## reaction Rh(C2H4)2(Cp)* → Rh(cyclo[CCHCHCHCH])(C2H4)2* + H* on Rh(211) precovered with 7.9 O per nm², supercell area of 1.78 nm²
r2SCAN+rVV10//rev-vdW-DF2 results
remark: the same calculation in rev-vdW-DF2 missed its lab check on clean surfaces' barriers; the layer rearranges into a higher form than its reference, and a lower one may exist; an adsorbate's ring lies on the surface, and has nearly left its metal; an adsorbed state may be short-lived; the barrier may be too high, as the path starts above the reactants' lowest state; the slab's lower magnetic state isn't used
E_TS − E_IS, with the adsorbed reactant as initial state: 0.83 eV

## monoclinic zirconium(IV) oxide in P21/c, Cl_O–F_O complex, charge +1, spin 1/2, on the O site with 3 Zr at a mean 2.09 Å and the O site with 3 Zr at a mean 2.09 Å, about C1 symmetry, nucleus: Zr with 7 O at 2.05 to 2.28 Å, 3.18 Å from the atom with the most spin
r2SCAN on HSE06 geometries results
remark: not checked against measurements
quadrupole interaction constant eQV_zz/h for zirconium-91: -10.1 MHz

## hydroxylated α-Al2O3(0001) slab bearing 15.3 bridging OH per square nanometer of surface, band of the rock of CH3 bonded to Si (mixed with the bend of OH bonded to two Al; the highest in wavenumber of 3 such; 3 modes per cell) at the reacting site before the step O-SiMe3* + AlMe3 → O-AlMe2* + SiMe4 (earlier: SiMe3(NMe2) binds at O-H and loses NMe2 as HNMe2), 1.4 nm² surface cell
rev-vdW-DF2 results
remark: such values missed their lab check in r2SCAN+rVV10
ω_harm (intensity-weighted mean): 820 1/cm

## vanadium at the coincidence-lattice interface between Mo(110) and bcc Ta(110), 0.63 nm² of interface per solute atom, supercell with 9:8 surface cells, rotation angle 19.5°, in-plane strains in Ta of 1.1% and 1.1%
GGA-PBEsol results
remark: the same calculation in r2SCAN missed its lab check; an idealized interface, with no sites tried inside the Ta; an atom of the conductor has entered the other material
ΔW_sep per solute atom (Rice-Wang), solute on the Ta fracture surface, negative for embrittlement: 1.57 eV

## the reaction MoO2Cl2* + Al* → MoO2Cl* + AlCl* on Mo(321) precovered with 5.4 Al per nm², 1.11 nm² cell
harmonic transition-state theory on RPBE//rev-vdW-DF2 results
remark: it may split as it lands; may be too fast, as any rise to the separated fragments isn't counted
log₁₀(k_1/s⁻¹), forward step, per site with θ = 1 for each adsorbed reactant, T = 200 °C: 8.9
log₁₀(k_1/s⁻¹), forward step, per site with θ = 1 for each adsorbed reactant, T = 300 °C: 9.6
log₁₀(k_1/s⁻¹), forward step, per site with θ = 1 for each adsorbed reactant, T = 400 °C: 10.1

## m-hafnium(IV) oxide, Sc_Hf–Va_O complex, charge -1, on the O site with 4 Hf at 2.14 to 2.25 Å, atom: O with 2 Hf at 2.02 to 2.10 Å and 1 Sc at 2.06 Å, 2.1 Å from the defect
HSE06 ΔSCF on r2SCAN geometries results
remark: such values missed their lab check
O 1s BE shift referenced to the same crystallographic site in the pristine host: -0.59 eV
O 1s binding energy minus its site-averaged value in the defect-free lattice: -0.85 eV

## α-cristobalite SiO2(101) surface with 4.9 single silanol groups per nm², band of the bend of OH bonded to Si (the 2nd highest in wavenumber of 4 such; one mode per cell) at the reacting site after the step O-Ru(C5H5)* + HCOOH → O-Ru(O2CH)* + CpH (earlier: RuCp2 binds at O-H and loses Cp as CpH), 1.6 nm² surface cell
r2SCAN+rVV10 results
remark: such values missed their lab check in r2SCAN+rVV10; the product may have lower forms
harmonic vibrational wavenumber ν̃: 1002 1/cm

## the reaction SiH3CH3* → CH3* + SiH3* on Co/Si-terminated CoSi(100) precovered with 3.4 CH2CHCH2 per nm², 1.17 nm² cell
rev-vdW-DF2 results
remark: not checked against measurements; the layer rearranges into a higher form than its reference, and a lower one may exist
ΔE of reaction with adsorbates at infinite separation: 0.28 eV

## H interstitial near the HfO2/GaAs(110) interface, 1.9 Å into the GaAs from interface 2, the lower (110) face of GaAs against HfO2, bonded to 1 As + 1 Ga at charge +1, bonded to 1 Ga at charge -1
HSE06 results
remark: one site in one model; shallow levels aren't counted; includes a wider rearrangement of the stack; its depth differs with its charge
equilibrium trap charge state with the Fermi level at E_v of GaAs: 1 e
most stable defect charge when the Fermi energy is at the bottom of the GaAs conduction band: -1 e

## Al(CH3)I2/D0_23-ZrAl3(110) (Al-terminated)
detailed balance with unit sticking on rev-vdW-DF2 results
remark: this method missed its lab check on binding energies; some starts fell apart, so it may be short-lived
log10 of the desorption rate constant in s⁻¹ at 200 °C: -2.7
log10 of the desorption rate constant in s⁻¹ at 300 °C: 0.9
log10 of the desorption rate constant in s⁻¹ at 400 °C: 3.3

## Ge(OH)3-OGe(OH)3 cluster model of GeO2 at the second transition state of germanium–oxygen bond scission by OH⁻ in aqueous medium, no further explicit waters, etchant at 1 mol/L, associative path; at this point: Ge-O breaks
B3LYP-D4/C-PCM results
internuclear distance of the scissile Ge–O bond to the leaving group: 2.573 Å
modulus of the imaginary frequency ω_i: 94 1/cm

## MgF2 (110) surface, ligand transfer F* + SnCl4 → Cl* + SnFCl3, which hands Cl to a top Mg atom (originally bonded to 5 F), 1.58 nm² supercell
r2SCAN+rVV10 results
remark: this method missed its lab check on barriers; a higher saddle may lie on the way; a lower path may exist; the product has a lower form; the saddle may be that of another motion
overall activation barrier including product desorption (maximum energy increase from any state to a subsequent one): 2.90 eV